- CrB-type CaSi, ε = -3% along [100], all other strain components zero: HSE06 lowest optical phonon frequency at Γ (imaginary shown as negative) 156.0 cm^-1
- TiSi3C4 (P-4m2): GFN1-xTB (tight binding) (remark: doubtful) CBM effective mass 4.82 m₀